{"compound": "hexagonal barium vanadium trisulfide", "method": "PBE", "ΔH_f [eV/atom]": -1.39}
{"compound": "orthorhombic silver indium ditelluride", "space_group": "Pna2_1, no. 33", "method": "r2SCAN+rVV10", "ΔH_f [eV/atom]": -0.32, "lab value": "AgInTe2 (I-42d): formation enthalpy = -123 kJ/mol"}
{"compound": "hexagonal lithium iron arsenide", "space_group": "P-62m, no. 189", "method": "r2SCAN", "magnetic moment [μB/atom]": 0.00}
{"compound": "orthorhombic Ba2CuF6", "space_group": "Cmce, no. 64", "method": "HSE06", "theoretical smallest valence-to-conduction band separation at the same k-point [eV]": 4.62}
{"compound": "LiLuSi2N4", "space_group": "I-4", "method": "r2SCAN", "mass density [g/cm3]": 5.67, "energy above the lowest-energy combination of other phases [meV/atom]": 73, "cohesive energy (E_coh) [eV/atom]": 5.74}
{"compound": "RaAg2SiSe4", "space_group": "I222", "method": "r2SCAN+rVV10", "ΔH_f [eV/atom]": -0.90}
{"compound": "cubic Ag2MgNd", "space_group": "Fm-3m, no. 225", "method": "PBE", "remark": "4f moments left out", "magnetic moment [μB/atom]": 0.00}
{"compound": "tetragonal CuF4Sr", "space_group": "I4/mcm, no. 140", "method": "r2SCAN+rVV10", "ΔH_f [eV/atom]": -3.08}
{"compound": "cubic BaMg2", "space_group": "Fd-3m, no. 227", "method": "r2SCAN", "ΔH_f [eV/atom]": -0.08, "lab value": "BaMg2 (β): formation enthalpy = -6.3 kJ/mol"}
{"compound": "RbAg4Br5", "space_group": "I-4", "method": "r2SCAN+rVV10", "ΔH_f [eV/atom]": -0.67}
{"compound": "cubic GdInPd6", "space_group": "Fm-3m, no. 225", "method": "r2SCAN", "maximum atomic magnetic moment μ_max [Bohr magnetons]": 7.00, "net magnetization [T]": 0.62, "absolute spin polarisation at the Fermi level [%]": 3, "E(lowest non-FM order) − E(FM) [meV per magnetic atom]": 4}
{"compound": "V2SiO6", "space_group": "Fdd2", "method": "r2SCAN+U", "volume [Å3/atom]": 10.8}
{"compound": "orthorhombic CoSi2Y", "space_group": "Cmcm, no. 63", "method": "PBEsol", "magnetic moment [μB/atom]": 0.00}
{"compound": "Na5TlS4", "space_group": "Pmn21", "method": "r2SCAN", "ΔH_f [eV/atom]": -1.05}
{"compound": "orthorhombic LiO4V2", "space_group": "P2_12_12, no. 18", "method": "r2SCAN+U", "maximum atomic magnetic moment μ_max [Bohr magnetons]": 1.41, "net magnetization [T]": 0.54, "absolute spin polarisation at the Fermi level [%]": 100, "E(lowest non-FM order) − E(FM) [meV per magnetic atom]": 20.4}
{"compound": "trigonal Ge2LiLuO6", "space_group": "P-31c, no. 163", "system": "compare: mixture", "method": "RPBE", "GGA-RPBE atomic volume [Å3/atom]": 10.76, "ΔE_f (RPBE) [eV/atom]": -2.005}
{"compound": "hexagonal Be5N4Zn", "space_group": "P6_3mc, no. 186", "method": "HSE06", "theoretical smallest valence-to-conduction band separation at the same k-point [eV]": 4.27}
{"compound": "TlInO2", "space_group": "R-3m", "method": "r2SCAN+rVV10", "mass density [g/cm3]": 9.57, "energy above the lowest-energy combination of other phases [meV/atom]": 58, "cohesive energy (E_coh) [eV/atom]": 4.07}
{"compound": "rhombohedral B2FeO6Sc", "space_group": "R-3, no. 148", "method": "PBE", "magnetic moment [μB/atom]": 0.00}
{"compound": "hexagonal IO6RbSb4", "space_group": "P6/mmm, no. 191", "method": "HSE06", "ΔH_f [eV/atom]": -1.32}
{"compound": "tetragonal Ba2Cl3Te", "space_group": "I4/mmm, no. 139", "method": "r2SCAN", "theoretical E_gap [eV]": 1.87}
{"compound": "Ti6Pd2Cd", "space_group": "I4/mmm", "method": "r2SCAN", "mass density [g/cm3]": 6.77, "energy above the lowest-energy combination of other phases [meV/atom]": 14, "cohesive energy (E_coh) [eV/atom]": 4.47, "electronic DOS g(E_F) [per eV per atom]": 0.69}
{"compound": "triclinic MgPuO2(OH)4·2H2O", "space_group": "P-1, no. 2", "method": "r2SCAN+rVV10", "ΔH_f [eV/atom]": -1.66}
{"compound": "monoclinic AgBrHgS", "space_group": "P2/m, no. 10", "method": "r2SCAN+rVV10", "magnetic moment [μB/atom]": 0.00}